DFT results

DFT (r2SCAN) run on rock salt-type Ga₀.₇₅Sc₀.₂₅N:Lu (12.5% of cations), stress-free, one quasi-random Ga30Sc12Lu6N48 cell (remark: not checked against measurements) finished: a-axis lattice parameter = 4.383 Å
DFT (PBEsol) run on rutile TiO₂ with 2 Al_Ti and 1 V_O per 8-f.u. cell, lowest arrangement found, (101) film at +1% biaxial strain, space group P1, the ideal rutile cell's axes (remark: not checked against measurements) finished: cell length a = 4.575 Å, unit cell parameter b = 4.594 Å, lattice constant c = 2.941 Å, formula unit volume V_fu = 30.89 Å³, maximum lattice angle deviation from 90° = 2.0 °
DFT (PBEsol) run on ZrO₂:Sr (Pca2₁, Sr on 6.25% of cation sites, 3.12% of O sites vacant for charge balance), dopants filling adjacent (010) cation planes in turn, stress-free, Zr30Sr2O62 cell (remark: not checked against measurements) finished: a-axis lattice parameter = 5.277 Å, b-axis lattice parameter = 5.058 Å, c = 5.119 Å
DFT (r2SCAN) run on Pca2₁ Hf₀.₅Zr₀.₅O₂ with 3.12% Mg on cation sites, compensated by vacancies on 1.56% of O sites, (001) film at -2% biaxial strain, one quasi-random Zr16Hf15MgO63 cell (remark: not checked against measurements) finished: a-axis lattice parameter = 5.153 Å, b-axis lattice parameter = 4.948 Å, c = 5.154 Å
r2SCAN+rVV10 run on Y,F-codoped polar orthorhombic ZrO₂ (Pca2₁) with Y on 6.25% of cation sites and F on 3.12% of anion sites, stress-free, one quasi-random Zr30Y2O62F2 cell (remark: not checked against measurements) finished: a-axis lattice parameter = 5.287 Å, b-axis lattice parameter = 5.078 Å, c = 5.108 Å
DFT (PBEsol) run on Gd-doped wurtzite AlN with Gd on 8.33% of cation sites, stress-free, one quasi-random Al44Gd4N48 cell (remark: not checked against measurements) finished: a-axis lattice parameter = 3.176 Å, c = 5.040 Å
r2SCAN+rVV10 run on layered hexagonal (held flat) Al0.75Sc0.25N with La on 12.5% of the cation sites, stress-free, one quasi-random Al30Sc12La6N48 cell (remark: not checked against measurements) finished: a-axis lattice parameter = 3.557 Å, c = 4.357 Å
DFT (r2SCAN) run on polar orthorhombic (Pca21) ZrO2 with La on 6.25% of the cation sites and Ta on 6.25% of the cation sites, stress-free, one quasi-random Zr28La2Ta2O64 cell (remark: not checked against measurements) finished: a-axis lattice parameter = 5.309 Å, b-axis lattice parameter = 5.108 Å, c = 5.130 Å